SOGGA run on CaPd2O4 in I4_1/a, No. 88, neutral Ca monovacancy, 28-atom cell, from the pure elements finished: E_form = 8.80 eV
PET-MAD-S 1.6 (machine-learned potential) run on PtCu6Zn in P4/mmm, No. 123, neutral Pt on the Cu site (site 1 of 2), 32-atom cell, from the pure elements finished: E_form = -0.25 eV
PBEsol run on TaNb2WC3 in R3m, No. 160, neutral W on the Ta site, 28-atom cell, from the pure elements finished: E_form = 0.67 eV
r²SCAN+rVV10 run on YNi3AlB in P6/mmm, No. 191, neutral Ni on the B site, 36-atom cell, from the pure elements finished: E_form = 2.38 eV
HSE06 run on PbSnS2 in P3m1, No. 156, neutral Pb monovacancy, 36-atom cell, from the pure elements (remark: doubtful: it includes the strain energy of another functional's geometry) finished: E_form = 1.72 eV
GAM run on HfTi4C5 in R-3m, neutral Ti vacancy (site 2 of 2), 40-atom cell, from the pure elements (remark: doubtful: it includes the strain energy of another functional's geometry) finished: E_form = 8.21 eV
PET-OMAD-S (machine-learned potential) run on La4SbP2Se in P2/m, neutral Se-on-P antisite (site 1 of 2), 32-atom cell, from the pure elements finished: E_form = -1.14 eV
PBEsol run on Ti2MoAl5 in P4/mmm, No. 123, neutral Mo monovacancy, 32-atom cell, from the pure elements finished: E_form = 0.70 eV
PBEsol run on CrFe4Rh in F-43m, No. 216, neutral Cr on the Fe site, 24-atom cell, from the pure elements (remark: doubtful) finished: E_form = 0.24 eV
r2SCAN run on NiAgCu2 in I4/mmm, No. 139, neutral interstitial H atom, 32-atom cell, from the pure elements finished: E_form = 0.22 eV
r²SCAN+rVV10 run on Mo3Re2S7Te3 in Cm, No. 8, neutral S on the Re site (site 1 of 2), 30-atom cell, from the pure elements finished: E_form = 2.47 eV
PET-MAD-S 1.6 (machine-learned potential) run on PtGaGe in F-43m, No. 216, neutral Ge on the Pt site, 24-atom cell, from the pure elements finished: E_form = 2.05 eV
PBEsol run on NaCl-type UAs, neutral U monovacancy, 32-atom cell, As-rich finished: E_form = 1.17 eV
PET-OMat-S (machine-learned potential) run on WFePd6 in P4/mmm, neutral W vacancy, 32-atom cell, from the pure elements finished: E_form = -0.07 eV
PBEsol run on MgCd2Zn4O7 in Cm, No. 8, neutral Cd monovacancy (site 2 of 2), 42-atom cell, from the pure elements finished: E_form = 3.18 eV
PET-OMat-S (machine-learned potential) run on CrGa4 in Im-3m, No. 229, neutral Ga monovacancy, 25-atom cell, Ga-rich finished: E_form = 2.36 eV
vdW-DF run on Ag5Al3 in Cm, No. 8, neutral interstitial H atom, 32-atom cell, Ag-rich (remark: doubtful: it includes the strain energy of another functional's geometry) finished: E_form = 1.25 eV
PET-OMat-S (machine-learned potential) run on PuTe2 in P4/nmm, No. 129, neutral Te monovacancy (8-fold site), 24-atom cell, Te-rich finished: E_form = 0.38 eV
PBEsol run on La8Si5As in I-4, No. 82, neutral As on the Si site (site 1 of 2), 28-atom cell, from the pure elements finished: E_form = -1.67 eV
LDA run on Zr4NiSi4 in C2/m, neutral Zr vacancy (next to 3 Ni, 6 Si and 5 Zr), 27-atom cell, from the pure elements (remark: doubtful: it includes the strain energy of another functional's geometry) finished: E_form = 4.36 eV
r2SCAN run on CaPtPdAl2 in P4/nmm, No. 129, neutral Ca monovacancy, 40-atom cell, from the pure elements finished: E_form = 3.22 eV
HSE06 run on Mg3RhAg2 in P-3m1, No. 164, neutral Mg on the Rh site, 48-atom cell, from the pure elements (remark: doubtful: it includes the strain energy of another functional's geometry) finished: E_form = 1.66 eV
HSE06 run on NbWSi3C5 in P3m1, No. 156, neutral interstitial Cu atom, 40-atom cell, from the pure elements (remark: doubtful: it includes the strain energy of another functional's geometry) finished: E_form = 0.46 eV
OFR2 run on Ta4NiAl in P4/mcc, No. 124, neutral interstitial He atom, 24-atom cell, from the pure elements (remark: doubtful: it includes the strain energy of another functional's geometry) finished: E_form = 3.47 eV